Calculated properties

| Crystal | Space group | Theory | Remark | Result |
|---|---|---|---|---|
| Cu₂AuLa₃ | P4/mmm | DFT (PBEsol) | - | isotropic shear modulus μ (Hill approximation) 19.42 GPa; polycrystalline Young's modulus (Hill) 52.90 GPa; elastic constant C11 86.39 GPa; elastic constant C12 52.48 GPa; elastic constant C13 51.93 GPa; elastic constant C33 88.23 GPa |
| BaIn2P2 | R-3m | PET-OMat-S (machine-learned potential) | - | isotropic shear modulus μ (Hill approximation) 30.12 GPa; polycrystalline Young's modulus (Hill) 74.06 GPa; elastic constant C11 87.66 GPa; elastic constant C12 18.33 GPa; elastic constant C13 27.23 GPa; elastic constant C33 90.68 GPa |
| Pt₅TiP | P4/mmm | PET-OMat-S (machine-learned potential) | - | isotropic shear modulus μ (Hill approximation) 70.76 GPa; polycrystalline Young's modulus (Hill) 191.1 GPa; elastic constant C11 294.9 GPa; elastic constant C12 178.0 GPa; elastic constant C13 163.4 GPa; elastic constant C33 318.1 GPa |
| In₃AgAs₂S₂ | P4̄m2 | DFT-LDA | - | isotropic shear modulus μ (Hill approximation) 20.69 GPa; polycrystalline Young's modulus (Hill) 55.96 GPa; elastic constant C11 102.2 GPa; elastic constant C12 37.08 GPa; elastic constant C13 53.57 GPa; elastic constant C33 77.37 GPa |
| SrYPt2Zn2 | P-3m1 | BEEF-vdW | - | isotropic shear modulus μ (Hill approximation) 19.24 GPa; polycrystalline Young's modulus (Hill) 52.43 GPa; elastic constant C11 106.8 GPa; elastic constant C12 75.60 GPa; elastic constant C13 44.59 GPa; elastic constant C33 66.39 GPa |
| SnGeHfO₆ | P312 | MACE-MPA-0+D3(BJ) (machine-learned potential) | - | isotropic shear modulus μ (Hill approximation) 100.8 GPa; polycrystalline Young's modulus (Hill) 256.0 GPa; elastic constant C11 339.5 GPa; elastic constant C12 132.6 GPa; elastic constant C13 127.7 GPa; elastic constant C33 239.4 GPa |
| Ca3LaFe4C4 | I4mm | PET-OMat-S (machine-learned potential) | - | isotropic shear modulus μ (Hill approximation) 48.77 GPa; polycrystalline Young's modulus (Hill) 114.2 GPa; maximum phonon frequency at Γ (simulation cell) 622.8 cm-1; ΔE_mix vs. P4/nmm CaFeC and P4/nmm LaFeC 3.068 meV atom⁻¹; Poisson's ratio ν_H in the Hill approximation 0.171; longitudinal wave velocity of the polycrystalline aggregate 5.270 km/s |
| PbSnCd₂Sb₄ | I4̄ | MACE-MPA-0 (machine-learned potential) | - | isotropic shear modulus μ (Hill approximation) 10.55 GPa; polycrystalline Young's modulus (Hill) 29.00 GPa; maximum phonon frequency at Γ (simulation cell) 166.3 cm-1; ΔE_mix vs. I4̄2d CdSnSb₂ and I4̄2d CdPbSb₂ -4.554 meV atom⁻¹; Poisson's ratio ν_H in the Hill approximation 0.375; longitudinal wave velocity of the polycrystalline aggregate 2.987 km/s |
| Ta₂VTiO₈ | Imm2 | HSE06 hybrid DFT | - | isotropic shear modulus μ (Hill approximation) 99.08 GPa; polycrystalline Young's modulus (Hill) 254.5 GPa; maximum phonon frequency at Γ (simulation cell) 852.1 cm-1; maximum site-projected spin moment 2.276 μ_B; ΔE_mix vs. I41md TiTaO₄ and I41md VTaO₄ 28.84 meV atom⁻¹; Poisson's ratio ν_H in the Hill approximation 0.284 |
| PbAgSb | F4̄3m | PET-OMAD-S (machine-learned potential) | - | isotropic shear modulus μ (Hill approximation) 4.39 GPa; polycrystalline Young's modulus (Hill) 12.83 GPa; elastic constant C11 79.70 GPa; elastic constant C12 44.42 GPa; elastic constant C44 0.78 GPa; Poisson's ratio ν_H in the Hill approximation 0.462 |
| Ga₂Al₃ZnCa₃ | P6̄2m | SevenNet-0 (machine-learned potential) | - | isotropic shear modulus μ (Hill approximation) 20.05 GPa; polycrystalline Young's modulus (Hill) 52.92 GPa; elastic constant C11 71.63 GPa; elastic constant C12 34.32 GPa; elastic constant C13 38.02 GPa; elastic constant C33 76.37 GPa |
| Al₄PdCu₃Zr₄ | P2/m | SevenNet-l3i5 (machine-learned potential) | - | isotropic shear modulus μ (Hill approximation) 55.46 GPa; polycrystalline Young's modulus (Hill) 144.5 GPa; maximum phonon frequency at Γ (simulation cell) 418.5 cm-1; ΔE_mix vs. Imma ZrCuAl and Imma ZrPdAl -8.568 meV atom⁻¹; Poisson's ratio ν_H in the Hill approximation 0.302; longitudinal wave velocity of the polycrystalline aggregate 5.541 km/s |
| LiRb₂OCl | P4/mmm | DFT (PBEsol) | - | isotropic shear modulus μ (Hill approximation) 16.32 GPa; polycrystalline Young's modulus (Hill) 40.99 GPa; elastic constant C11 58.04 GPa; elastic constant C12 13.08 GPa; elastic constant C13 7.92 GPa |
| Mg₂Sr₃BaAs₂P₂ | Cm | PET-OMAD-S (machine-learned potential) | - | isotropic shear modulus μ (Hill approximation) 24.69 GPa; polycrystalline Young's modulus (Hill) 61.69 GPa; maximum phonon frequency at Γ (simulation cell) 307.3 cm-1; ΔE_mix vs. Cm BaSr₃Mg₂As₄ and Cm BaSr₃Mg₂P₄ -6.910 meV atom⁻¹; Poisson's ratio ν_H in the Hill approximation 0.249; longitudinal wave velocity of the polycrystalline aggregate 4.352 km/s |
| Pb₆S₂SeTe₃ | C2/m | PET-MAD-S 1.6 (machine-learned potential) | - | isotropic shear modulus μ (Hill approximation) 22.21 GPa; polycrystalline Young's modulus (Hill) 57.28 GPa; Poisson's ratio ν_H in the Hill approximation 0.289; longitudinal wave velocity of the polycrystalline aggregate 3.095 km/s; v_t (polycrystal) 1.685 km/s; elastic-constant Debye temperature T_D 177.6 K |
| PtRu₃GeSi₃ | P4mm | PET-MAD-S 1.6 (machine-learned potential) | - | isotropic shear modulus μ (Hill approximation) 73.46 GPa; polycrystalline Young's modulus (Hill) 196.5 GPa; elastic constant C11 327.4 GPa; elastic constant C12 150.6 GPa; elastic constant C13 137.5 GPa; elastic constant C33 310.4 GPa |
| Sc₄Ba₃O₉ | R3̄ | rigid-ion Morse (force field) | - | isotropic shear modulus μ (Hill approximation) 63.82 GPa; polycrystalline Young's modulus (Hill) 164.5 GPa; Poisson's ratio ν_H in the Hill approximation 0.289; longitudinal wave velocity of the polycrystalline aggregate 6.407 km/s; v_t (polycrystal) 3.491 km/s; elastic-constant Debye temperature T_D 474.5 K |
| Hg₃MgO₄ | Pmmm | MACE-MPA-0 (machine-learned potential) | doubtful: it relaxed to a cell whose proportions differ from the given one's by over 8% | isotropic shear modulus μ (Hill approximation) 22.64 GPa; polycrystalline Young's modulus (Hill) 61.83 GPa; Poisson's ratio ν_H in the Hill approximation 0.366; longitudinal wave velocity of the polycrystalline aggregate 3.301 km/s; v_t (polycrystal) 1.520 km/s; elastic-constant Debye temperature T_D 208.5 K |
| Al₂Cu₂TeSeS₂ | P1 | PET-MAD-S 1.6 (machine-learned potential) | - | isotropic shear modulus μ (Hill approximation) 30.15 GPa; polycrystalline Young's modulus (Hill) 78.88 GPa; maximum phonon frequency at Γ (simulation cell) 413.7 cm-1; ΔE_mix vs. C2 Cu₂Al₂SeS₃ and C2 Cu₂Al₂Te₃Se 23.92 meV atom⁻¹; Poisson's ratio ν_H in the Hill approximation 0.308; longitudinal wave velocity of the polycrystalline aggregate 4.952 km/s |
| HgZn5Se6 | C222 | Stillinger-Weber (force field) | - | isotropic shear modulus μ (Hill approximation) 26.88 GPa; polycrystalline Young's modulus (Hill) 70.93 GPa; Poisson's ratio ν_H in the Hill approximation 0.319; longitudinal wave velocity of the polycrystalline aggregate 4.152 km/s; v_t (polycrystal) 2.139 km/s; elastic-constant Debye temperature T_D 248.7 K |
| MgSr₂Ba | P4mm | PET-OMAD-S (machine-learned potential) | - | isotropic shear modulus μ (Hill approximation) 8.08 GPa; polycrystalline Young's modulus (Hill) 19.90 GPa; elastic constant C11 23.40 GPa; elastic constant C12 5.94 GPa; elastic constant C13 9.96 GPa; elastic constant C33 14.23 GPa |
| AlTiSr₂O₆ | Fm3̄m | MACE-MPA-0 (machine-learned potential) | - | isotropic shear modulus μ (Hill approximation) 76.08 GPa; polycrystalline Young's modulus (Hill) 195.7 GPa; elastic constant C11 259.5 GPa; elastic constant C12 98.59 GPa; elastic constant C44 73.30 GPa; Poisson's ratio ν_H in the Hill approximation 0.286 |
| InGa3Al2P6 | P3m1 | MACE-MPA-0 (machine-learned potential) | - | isotropic shear modulus μ (Hill approximation) 39.31 GPa; polycrystalline Young's modulus (Hill) 101.3 GPa; elastic constant C11 133.5 GPa; elastic constant C12 58.30 GPa; elastic constant C13 42.93 GPa; elastic constant C33 165.8 GPa |
| In₂LaNaCl₆ | R3 | DFT (PBEsol) | - | isotropic shear modulus μ (Hill approximation) 4.71 GPa; polycrystalline Young's modulus (Hill) 12.84 GPa; elastic constant C11 27.25 GPa; elastic constant C12 19.54 GPa; elastic constant C13 11.59 GPa |
| MgHfZn6 | P4/mmm | PET-OMat-S (machine-learned potential) | - | isotropic shear modulus μ (Hill approximation) 42.36 GPa; polycrystalline Young's modulus (Hill) 107.0 GPa; elastic constant C11 132.1 GPa; elastic constant C12 34.71 GPa; elastic constant C13 59.12 GPa; elastic constant C33 108.9 GPa |
| Hg₂Zn₄Se₄TeS | Cm | Stillinger-Weber (force field) | - | isotropic shear modulus μ (Hill approximation) 26.67 GPa; polycrystalline Young's modulus (Hill) 70.89 GPa; Poisson's ratio ν_H in the Hill approximation 0.329; longitudinal wave velocity of the polycrystalline aggregate 4.057 km/s; v_t (polycrystal) 2.049 km/s; elastic-constant Debye temperature T_D 234.5 K |
| KHBr₂ | C2/c | DFT (PBEsol) | - | isotropic shear modulus μ (Hill approximation) 3.26 GPa; polycrystalline Young's modulus (Hill) 8.73 GPa; Poisson's ratio ν_H in the Hill approximation 0.338; longitudinal wave velocity of the polycrystalline aggregate 2.218 km/s; v_t (polycrystal) 1.097 km/s |
| AuTiZr | I4mm | PET-OMat-S (machine-learned potential) | - | isotropic shear modulus μ (Hill approximation) 49.97 GPa; polycrystalline Young's modulus (Hill) 132.0 GPa; elastic constant C11 191.8 GPa; elastic constant C12 71.27 GPa; elastic constant C13 105.0 GPa; elastic constant C33 158.5 GPa |
| CsNa5Bi2 | P3m1 | PET-MAD-S 1.6 (machine-learned potential) | - | isotropic shear modulus μ (Hill approximation) 9.03 GPa; polycrystalline Young's modulus (Hill) 21.81 GPa; elastic constant C11 34.04 GPa; elastic constant C12 9.82 GPa; elastic constant C13 3.37 GPa; elastic constant C33 18.26 GPa |
| PdZr₂Hf | P4/mmm | SevenNet-0 (machine-learned potential) | - | isotropic shear modulus μ (Hill approximation) 20.11 GPa; polycrystalline Young's modulus (Hill) 57.32 GPa; elastic constant C11 156.2 GPa; elastic constant C12 117.4 GPa; elastic constant C13 117.5 GPa; elastic constant C33 138.0 GPa |
| RbLuO2 | P63/mmc | MACE-MPA-0 (machine-learned potential) | - | isotropic shear modulus μ (Hill approximation) 50.73 GPa; polycrystalline Young's modulus (Hill) 126.5 GPa; elastic constant C11 182.8 GPa; elastic constant C12 54.77 GPa; elastic constant C13 28.80 GPa; elastic constant C33 164.1 GPa |
| Ru₃MoTaTi | P3m1 | PET-MAD-S 1.6 (machine-learned potential) | doubtful: the cell is unstable against strain in DFT | isotropic shear modulus μ (Hill approximation) 32.43 GPa; polycrystalline Young's modulus (Hill) 92.06 GPa; elastic constant C11 276.4 GPa; elastic constant C12 152.4 GPa; elastic constant C13 143.0 GPa; elastic constant C33 285.7 GPa |